Computed values

| Crystal | Space group | System | Theory | Remark | Calculated band gap [eV] | experiment |
|---|---|---|---|---|---|---|
| Cd3Be2Se5 | Imm2 | - | PBEsol | - | 1.2 | - |
| TiHf2S6 | P-31m | - | HSE06 | - | 1.4 | - |
| BeMg4Se3Te2 | Imm2 | - | HSE06 | - | 2.8 | - |
| FrNa2LiCu2P2 | C2/m | at 4 GPa | B3PW91 | doubtful | 1.4 | - |
| ScSiSe3 | R-3 | +3% biaxial strain in the (0001) plane | r2SCANh | - | 2.2 | - |
| Co2Al2Ge | P-3m1 | - | HSE12s | - | 0.0 | - |
| Sn2Hg3Se2Te3 | Imm2 | - | HSE06 | - | 0.0 | - |
| W2CrSe4Te2 | P3m1 | - | LDA | - | 0.7 | - |
| Mg2InBi5 | I4/mmm | - | HSE06 | - | 0.0 | - |
| SnGe3Se3Te | Amm2 | - | vdW-DF-C09 | - | 0.4 | - |
| NbReS3Se | P3m1 | - | HSE06 | - | 0.0 | - |
| YOs2Ge2 | I4/mmm | - | HSE06 | - | 0.0 | - |
| Zr2TiS3Se3 | R3 | +0.5% uniaxial strain along [11-20] | HSE06+D3 | - | 1.0 | - |
| Rb4ZnCdSiSn | Cm | - | HSE06 | - | 0.7 | - |
| Rh3Co2 | R-3m | - | PBEsol | - | 0.0 | - |
| Mg2LaTaO6 | R-3 | +1% uniaxial strain along [11-20] | DD-RSH-CAM | - | 7.1 | - |
| Ga3Al5PAs7 | Pm | - | PBEsol+D3(BJ) | - | 1.1 | - |
| Ag4Cd2SiGeS8 | Pm | -1% biaxial strain in the (001) plane | HSE06 | - | 2.1 | - |
| CsB3S5 | P1 | +1.5% uniaxial strain along [100] | r2SCAN+D3(BJ) | - | 2.8 | - |
| Cl | C2/m | - | GW (G₀W₀@PBE) | - | 4.3 | - |
| Sm4SbSe3 | I4/mmm | -1% biaxial strain in the (001) plane | HSE06 | - | 0.0 | - |
| Ba4O3 | R-3m | at 4 GPa | optB88-vdW | - | 0.0 | - |
| NaCaPbNbO6 | F-43m | - | HSE06 | - | 3.7 | - |
| 21H-SiC | P3m1 | - | HSE06 | - | 2.5 | SiC (6H, P63mc): band gap = 3.0 eV (300 K) |